Calculated properties

CNNb2Ti2 in Pm was studied in MS2 (remark: doubtful: it includes the strain energy of another functional's geometry), where its ΔH_f equals -0.9 eV atom⁻¹.
NNb in P63mc was studied in DFT-PBE, where its ΔH_f equals -0.8 eV atom⁻¹. Measurements on NNb (hexagonal) find a formation enthalpy of -56.8 kcal/mol, or -1.23 eV/atom.
MoO5W in I4mm was studied in DFT (LDA) (remark: doubtful: it includes the strain energy of another functional's geometry), where its ΔH_f equals -2.2 eV atom⁻¹.
Al3O6Sc in R3 was studied in vdW-DF, where its ΔH_f equals -3.3 eV atom⁻¹.
MgMnO2 in P3m1 was studied in DFT-PBEsol (remark: not the ground state), where its ΔH_f equals -2.1 eV atom⁻¹.
Cu3In2O6Y in C2/m was studied in MACE-MPA-0+D3(BJ) (machine-learned potential), where its ΔH_f equals -1.7 eV atom⁻¹.
Within DFT-PBEsol, O7ScSi2Y in C2 (remark: doubtful: it includes the strain energy of another functional's geometry) is found to have a ΔH_f of -3.3 eV atom⁻¹.
A 2D sheet of Mg2Se6SnTe was studied in DFT-PBE, where its ΔH_f equals -0.5 eV atom⁻¹.
AuCoSn8 in C222 was studied in WC (remark: doubtful: it includes the strain energy of another functional's geometry), where its ΔH_f equals -0.1 eV atom⁻¹.
As3Ga2Tl in I-4m2 was studied in DFT (LDA), where its ΔH_f equals -0.1 eV atom⁻¹.
B2Ge2Mg in Pnnm was studied in DFT-r2SCAN, where its ΔH_f equals 0.3 eV atom⁻¹.
C3GeSn4 in R3m was studied in WC (remark: doubtful: it includes the strain energy of another functional's geometry), where its ΔH_f equals 0.8 eV atom⁻¹.
Within DFT-PBE, FeO4V in Cmmm is found to have a ΔH_f of -1.9 eV atom⁻¹. In the lab, FeO4V (P-1) shows a formation enthalpy of -277.72 kcal/mol (298 K).
O14P4V2Zn in P-1 was studied in DFT-PBE, where its ΔH_f equals -2.1 eV atom⁻¹.
ordered In0.375Al0.625P in P3m1 was studied in PET-MAD-S 1.6 (machine-learned potential), where its ΔH_f equals -0.6 eV atom⁻¹.
Within MACE-MPA-0 (machine-learned potential), CSeV6Zn2 in P4/mmm is found to have a ΔH_f of 0.3 eV atom⁻¹.
AlIn3PSb3 in R3m was studied in PET-OMat-S (machine-learned potential), where its ΔH_f equals 0.0 eV atom⁻¹.
BaBrK3Se2 in P4/mmm was studied in DFT-PBEsol, where its ΔH_f equals -1.5 eV atom⁻¹.
Within PET-OMAD-S (machine-learned potential), ordered Sc0.8Ga0.2N in I4/mmm is found to have a ΔH_f of -1.7 eV atom⁻¹.
Within RPBE, MnNiPbRh in F-43m is found to have a ΔH_f of 0.0 eV atom⁻¹.
GeSi3TiZr in C222 was studied in r²SCAN+rVV10 (remark: doubtful: it includes the strain energy of another functional's geometry), where its ΔH_f equals -0.5 eV atom⁻¹.
MoNbSe3Te in P3m1 was studied in DFT-PBE (remark: doubtful: it includes the strain energy of another functional's geometry), where its ΔH_f equals -0.6 eV atom⁻¹.
Hf3N5Nb2 in R-3m was studied in SevenNet-0 (machine-learned potential), where its ΔH_f equals -1.5 eV atom⁻¹.
Mn2NiTe4 in Fd-3m was studied in SevenNet-l3i5 (machine-learned potential), where its ΔH_f equals -0.2 eV atom⁻¹.
GeLuNbO8Si in I-4m2 was studied in MACE-MPA-0 (machine-learned potential), where its ΔH_f equals -2.8 eV atom⁻¹.
La4O10Pt3 in I4/mmm was studied in DFT-r2SCAN (remark: doubtful: it includes the strain energy of another functional's geometry), where its ΔH_f equals -2.1 eV atom⁻¹.
Within DFT (LDA), GaVCSn in P3m1 (remark: doubtful: it includes the strain energy of another functional's geometry) is found to have a ΔH_f of 0.6 eV atom⁻¹.
Within DFT-PBE, HfO6Pb2Sn in P4/mmm is found to have a ΔH_f of -1.9 eV atom⁻¹.
Bi2FeAlO6 in R3 was studied in DFT-PBEsol (remark: not the ground state), where its ΔH_f equals -1.7 eV atom⁻¹.
Within DFT-PBEsol, In2GeSnO7 in Cm is found to have a ΔH_f of -1.7 eV atom⁻¹.
Within DFT-r2SCAN, GeSiW in Amm2 is found to have a ΔH_f of -0.1 eV atom⁻¹.
SbNbS4 in P-6m2 was studied in DFT (LDA) (remark: doubtful: it includes the strain energy of another functional's geometry), where its ΔH_f equals -0.6 eV atom⁻¹.